DFT results

| Compound | Symmetry | Case | Functional | Remark | Ea of the net-transport (non-tracer) diffusivity of Y along a at 300 °C [eV] | log₁₀ of the a-axis Y diffusivity for net mass transport (not the tracer diffusivity) in cm²/s at 100 °C | log₁₀ of the a-axis Y diffusivity for net mass transport (not the tracer diffusivity) in cm²/s at 300 °C | log₁₀ of the a-axis Y diffusivity for net mass transport (not the tracer diffusivity) in cm²/s at 400 °C |
|---|---|---|---|---|---|---|---|---|
| SiY | Cmcm, orthorhombic | ideal stoichiometry | PBEsol + transition-state theory with r²SCAN vibrations | the same calculation in r2SCAN missed its lab check on diffusion in compounds; a lower path may exist | 4.42 | -60.4 | -39.5 | -33.7 |